Simulation summary

- Mg₂SeTe (space group R-3m): DFT (PBEsol) (remark: without LO-TO splitting) highest optical phonon frequency at Γ 303 cm⁻¹
- Co₂CuAl₃ (space group Cmmm): HSE06 hybrid DFT (remark: without LO-TO splitting) highest optical phonon frequency at Γ 366 cm⁻¹
- Hf₃Fe₂Ni (space group P4/mmm), +2% uniaxial strain parallel to [100]: HSE06 hybrid DFT (remark: without LO-TO splitting) highest optical phonon frequency at Γ 247 cm⁻¹
- Co3PtNi2 (space group P3m1): EAM (force field) (remark: without LO-TO splitting) highest optical phonon frequency at Γ 306 cm⁻¹
- AlBN₂ (space group Pm), -1% uniaxial strain parallel to [100]: rVV10 (remark: without LO-TO splitting) highest optical phonon frequency at Γ 1400 cm⁻¹
- Nb₃Te₂ (space group I4/mmm), -1% (001) biaxial strain: r2SCAN+D3(BJ) (remark: without LO-TO splitting) highest optical phonon frequency at Γ 269 cm⁻¹
- YCo₃B₂ (space group P6/mmm), at p = 10 GPa: HSEsol (remark: without LO-TO splitting) highest optical phonon frequency at Γ 661 cm⁻¹
- SrMg2Ti2O7 (space group Imm2), at 8 GPa: r2SCAN meta-GGA (remark: without LO-TO splitting) highest optical phonon frequency at Γ 828 cm⁻¹